DFT-PBE predicts that the (110) surface of Cu2InAl3 (space group Fmm2) (4.3 Å film) (remark: doubtful: it includes the strain energy of another functional's geometry) has a surface formation energy of 1.01 J/m^2.
PET-OMat-S (machine-learned potential) gives a rhodium ditelluride(100) slab (space group Pnnm) (10.8 Å film) a surface formation energy of 0.74 J/m^2.